DFT results

DFT-r2SCAN predicts that Mg6ZrBi in Amm2 has a states at Fermi level with spin-orbit coupling of 0.35 per eV per atom.

DFT-r2SCAN predicts that Au4 Ge2 Hf3 in P-62m has a states at Fermi level with spin-orbit coupling of 0.29 per eV per atom.

DFT-r2SCAN predicts that Nb5 Ta8 in P-1 has a states at Fermi level with spin-orbit coupling of 1.24 per eV per atom and a cohesive energy with spin-orbit coupling of 7.08 eV/atom.

DFT-r2SCAN predicts that Ge6 Ta5 Ti5 in Amm2 has a states at Fermi level with spin-orbit coupling of 0.67 per eV per atom.

DFT-r2SCAN predicts that Ba1 Co2 Sn2 in C2/c has a states at Fermi level with spin-orbit coupling of 0.46 per eV per atom.

DFT-r2SCAN predicts that Ag2 Au4 Cu3 in C2/m has a states at Fermi level with spin-orbit coupling of 0.27 per eV per atom.

DFT-r2SCAN gives Y2Pd3ZnSn4 in P-4m2 a states at Fermi level with spin-orbit coupling of 0.38 per eV per atom.

DFT-r2SCAN predicts that strontium copper tungstate in I4/mmm has a states at Fermi level with spin-orbit coupling of 0.017 per eV per atom.

r2SCAN+rVV10 gives Am1 Fr1 Te2 in R-3m a states at Fermi level with spin-orbit coupling of 0.81 per eV per atom.

DFT-r2SCAN gives Ni1 Pt1 Rh1 in Cm a states at Fermi level with spin-orbit coupling of 1.14 per eV per atom and a cohesive energy with spin-orbit coupling of 5.04 eV/atom.

DFT-r2SCAN gives TaNb3Mo in Cm a states at Fermi level with spin-orbit coupling of 1.08 per eV per atom.

r2SCAN+rVV10 gives Cu1 Sb1 Sn1 Te3 in P21/m a states at Fermi level with spin-orbit coupling of 0.26 per eV per atom.

DFT-r2SCAN predicts that Y2MgIr4Sn3 in P-4m2 has a states at Fermi level with spin-orbit coupling of 0.52 per eV per atom.

r2SCAN+rVV10 gives Cd1 Rb2 Te4 U1 in P2/m a states at Fermi level with spin-orbit coupling of 0.31 per eV per atom.

DFT-r2SCAN gives Cu3Au5 in Cmmm a states at Fermi level with spin-orbit coupling of 0.29 per eV per atom.

DFT-r2SCAN predicts that Au5 Ba8 Ge1 in I-4 has a states at Fermi level with spin-orbit coupling of 0.75 per eV per atom.